DFT results

gas-phase reaction Ba(allyl)2 → Ba(allyl) + allyl; a collision-limit estimate on ωB97M(2)//PBE0-D3(BJ) (remark: not checked against measurements); log10 of an upper bound on the high-pressure rate constant in s⁻¹ (200 °C): -7.2; log10 of an upper bound on the high-pressure rate constant in s⁻¹ (300 °C): -2.6; log10 of an upper bound on the high-pressure rate constant in s⁻¹ (400 °C): 0.5
CsCu4Se3 (P4/mmm), r2SCAN structure; LAK; product ρλ of resistivity and mean free path (constant mean free path, along a): 24.2 ×10⁻¹⁶ Ω m²; product ρλ of resistivity and mean free path (constant mean free path, along c): 133 ×10⁻¹⁶ Ω m²; product ρλ of resistivity and mean free path (constant mean free path, from the conductivity's mean over directions): 33.3 ×10⁻¹⁶ Ω m²
gas-phase ion-pair formation e⁻ + BMe2(OCH2CF3) → BMe(OCH2CF3)⁺ + CH3⁻ + e⁻; ωB97M-V//ωB97X-D3(BJ) (remark: not checked against measurements); thermochemical threshold energy at 0 K: 10.43 eV
low-density amorphous structure of InGaZnO4 at 4.75 grams per cubic centimetre, In atom (neighbours O at 1.99, 2.03, 2.07 and 2.15 Å; nearest metal Ga at 2.90 Å; 4.58 Å from the defect) at an O vacancy (charge +1; the missing O was bonded to 1 In, 1 Ga and 1 Zn; nearest metals Zn at 1.9 Å, In at 2.1 Å, Ga at 2.1 Å, Ga at 3.1 Å and Zn at 3.7 Å); HSE06 on r2SCAN geometries (remark: not checked against measurements; a learned potential made the glass; this method's Ga and In couplings were 30 to 70% too small in two measured radicals; the isotropic part lacks core polarization; this form is never the stable one in HSE06); isotropic ¹¹⁵In hyperfine coupling: 32.6 MHz; principal ¹¹⁵In hyperfine value (smallest in size): 29.7 MHz; principal ¹¹⁵In hyperfine value (middle in size): 30.8 MHz; principal ¹¹⁵In hyperfine value (largest in size): 37.2 MHz
bare Mo(110), N atom (bonded to C and N, and to 2 Mo of the surface) of intact adsorbed benzotriazole, coverage 0.89 per nm²; r2SCAN ΔSCF on r2SCAN+rVV10 geometries (remark: not checked against measurements); core-level N 1s binding-energy shift (relative to N bonded to N and C in gaseous benzotriazole, after adding the adsorbate-free surface's work function): -1.15 eV; initial-state part of the N 1s shift (relative to N bonded to N and C in gaseous benzotriazole, after adding the adsorbate-free surface's work function): 2.32 eV; final-state (screening) part of the N 1s shift (relative to N bonded to N and C in gaseous benzotriazole, after adding the adsorbate-free surface's work function): -3.47 eV
gaseous Ir(EtCp)(cod), name: (1,5-cyclooctadiene)(ethylcyclopentadienyl)iridium; binary-encounter-Bethe (BEB) theory on Hartree-Fock orbitals with an ωB97M-V threshold (remark: not checked against measurements; Hartree-Fock's electronic state may differ from DFT's); electron-impact ionization rate coefficient (Maxwellian electrons, kT = 2 eV): 1.7e-15 m³/s; electron-impact ionization rate coefficient (Maxwellian electrons, kT = 3 eV): 1.1e-14 m³/s; electron-impact ionization rate coefficient (Maxwellian electrons, kT = 5 eV): 6e-14 m³/s; electron-impact ionization rate coefficient (Maxwellian electrons, kT = 10 eV): 2.9e-13 m³/s
aqueous cleavage of the Si-Si bond of Si(OSiH3)2(SiH3)-SiH3 (a cluster model of silicon under its native oxide) by F⁻, microsolvated by 3 extra waters, 1 mol/L etchant, associative route; B3LYP-D4/C-PCM (remark: this method missed its lab check; rough, as its top isn't a saddle); Gibbs energy rise at 25 °C (between the two points that set ωB97M-V's barrier): 72.9 kJ/mol
low quartz (silicon dioxide), substitutional B on the Si site, net magnetization 2 μB (q = +1), 1 μB (q = 0), metastable geometry for q = 0; HISS (remark: the same atoms are lower as another defect; from an extrapolated curve; such values missed their lab check); relaxation energy (charge +1, from the geometry of charge 0): 1.64 eV; Huang Rhys factor (charge +1, from the geometry of charge 0): 33
TS(RhCl(PF3) + H2O → RhH(OH)Cl(PF3), gas-phase oxidative addition), on the singlet surface; ωB97X-D3(BJ); magnitude of the imaginary frequency: 1038 cm-1; total Hirshfeld charge on the first reactant's atoms: 0.14 e
O-vacancy defect near the interface of an amorphous Al2O3 film on amorphous InGaZnO4, 0.2 Å into the amorphous InGaZnO4 from interface 1, total charge +2, reaction: H in the O vacancy + H on a nearby anion → the vacancy + H2; HISS + transition-state theory with a kT/h prefactor (remark: one path at one site in one model; not checked against measurements); log10 of the zero-point-corrected forward rate per second (at 125 °C): -6.8; log10 of the zero-point-corrected forward rate per second (at 400 °C): 1.5; log10 of the zero-point-corrected reverse rate per second (at 125 °C): 2.3; log10 of the zero-point-corrected reverse rate per second (at 400 °C): 6.9
threefold-coordinated Ga atom with one dangling bond and three N neighbours, near the interface between SiO2 and the polar faces of Al0.25Ga0.75N, 0.6 Å into the Al0.25Ga0.75N from interface 1, the metal face, (0001), of Al0.25Ga0.75N against SiO2, total charge +1, reaction: Ga-H + H on an anion → bare Ga + H2; r²SCAN (remark: one path at one site in one model; not checked against measurements); energy of the transition state relative to the neutral dangling bond alone, H2 in the gas and a hole at the valence edge of Al0.25Ga0.75N: -2.38 eV; energy of the final state relative to the neutral dangling bond alone, H2 in the gas and a hole at the valence edge of Al0.25Ga0.75N: -2.45 eV
the intermediate in the aqueous cleavage of the Si-C bond of Si(OH)3-CH2NH2 (a cluster model of a low-k film, as made or after a plasma) by HF, 3 further explicit waters, etchant at 1 mol/L, associative path; at this point: adduct; B3LYP-D4/C-PCM; Si-C distance (bond to the leaving group): 1.908 Å; Si-F distance (new bond): 1.747 Å; angle between the new bond and the bond to the leaving group: 87 degrees